First-principles data

polar Pca2_1 Hf$_{0.5}$Zr$_{0.5}$O$_2$(001) slab between the O faces of two RuO$_2$(100) electrodes shorted together, 8 cation planes thick, ordered alloy, rutile RuO2 strained to fit the film, abrupt single-domain model, polarization counted from cubic fluorite, with 1/2 N added for each outermost cation at its top interface, polarized toward the top interface, at the interface that the polarization points toward
functional: r2SCAN+rVV10
remark: not checked against measurements; the film reconstructed here
areal density of N-N bonds: 1.3 per nm²
shortest length of N-N bonds: 1.13 Å
mean length of N-N bonds: 1.13 Å